DFT results

When KMnCl3 (Pm-3m) (-1% biaxial strain in the (111) plane) is calculated with PBEsol+DMFT, the largest long-lived d-shell local moment in the paramagnetic state is 4.849 Bohr magnetons and the maximum equal-time d-shell moment is 4.864 Bohr magnetons. We ran PBEsol+DMFT on MnPtCoSn (F-43m, No. 216) and found that its largest long-lived d-shell local moment in the paramagnetic state is 3.813 Bohr magnetons and its maximum equal-time d-shell moment is 3.916 Bohr magnetons. When CrFePt2 (Pmm2, No. 25) is calculated with PBEsol+DMFT (remark: not the ground state), the largest long-lived d-shell local moment in the paramagnetic state is 2.076 Bohr magnetons and the maximum equal-time d-shell moment is 2.533 Bohr magnetons. We ran PBEsol+DMFT on TaNbPd (P4/nmm, No. 129) and found that its largest long-lived d-shell local moment in the paramagnetic state is 0.126 Bohr magnetons, its maximum equal-time d-shell moment is 1.727 Bohr magnetons and its quasiparticle mass enhancement 1/Z is 1.049. When Zr3NbMg2C2 (P-6m2, No. 187) is calculated with PBEsol+DMFT, the largest long-lived d-shell local moment in the paramagnetic state is 0.091 Bohr magnetons, the maximum equal-time d-shell moment is 1.727 Bohr magnetons and the quasiparticle mass enhancement 1/Z is 1.016. We ran PBEsol+DMFT on ordered Zr0.5Ti0.5Co (Fm-3m, No. 225) (-2.4% equibiaxial strain in (111)) and found that its largest long-lived d-shell local moment in the paramagnetic state is 0.464 Bohr magnetons, its maximum equal-time d-shell moment is 1.614 Bohr magnetons and its quasiparticle mass enhancement 1/Z is 1.649. When YMn2Co2 (I4/mmm, No. 139) (+0.5% equibiaxial strain in (110)) is calculated with PBEsol+DMFT, the largest long-lived d-shell local moment in the paramagnetic state is 3.284 Bohr magnetons and the maximum equal-time d-shell moment is 3.506 Bohr magnetons. We ran PBEsol+DMFT on Mn3N (P6322, No. 182) (+0.8% equibiaxial strain in (10-10)) and found that its largest long-lived d-shell local moment in the paramagnetic state is 3.198 Bohr magnetons and its maximum equal-time d-shell moment is 3.463 Bohr magnetons. We ran PBEsol+DMFT on HoCo3B2 (P6/mmm) and found that its largest long-lived d-shell local moment in the paramagnetic state is 0.114 Bohr magnetons, its maximum equal-time d-shell moment is 1.416 Bohr magnetons and its quasiparticle mass enhancement 1/Z is 1.304. We ran PBEsol+DMFT on sodium manganese(III) oxide (P2/c, No. 13) and found that its largest long-lived d-shell local moment in the paramagnetic state is 3.887 Bohr magnetons and its maximum equal-time d-shell moment is 3.967 Bohr magnetons. We ran PBEsol+DMFT on CrTi3C2N2 (P-6m2, No. 187) (fixed CrMo3C2N2 cell) and found that its largest long-lived d-shell local moment in the paramagnetic state is 0.667 Bohr magnetons, its maximum equal-time d-shell moment is 1.972 Bohr magnetons and its quasiparticle mass enhancement 1/Z is 1.417. We ran PBEsol+DMFT on ordered MgFe5As1.5P0.5 (C2, No. 5) and found that its largest long-lived d-shell local moment in the paramagnetic state is 2.016 Bohr magnetons and its maximum equal-time d-shell moment is 2.405 Bohr magnetons.